First-principles data

crystal  symmetry  method  elongation of the equilibrium shape  flatness of the equilibrium shape  share of the equilibrium shape on its main form of face [%]  mean surface energy of the equilibrium shape [J/m²]  formation energy of a 5 nm particle [eV per atom]  sphericity of the equilibrium shape
yttrium uranium oxide Y3U2O10  No. 12  r²SCAN  1.14  1.08  58  0.86  -3.662  0.84
diniobium carbide (Nb2C)  No. 164  r2SCAN+rVV10  1  1.08  53  2.96  -0.257  0.92
intermetallic V2W4Mo3  No. 164  r²SCAN  1.03  1  33  3.42  0.322  0.96
intermetallic LaIrIn4  No. 63  r²SCAN  1  1.028  28  0.99  -0.391  0.96